DFT results

SrSn3O4 (Cm, #8)
functional: rev-vdW-DF2
mean distance from the Sr site to its 4 nearest neighbours: 2.454 Å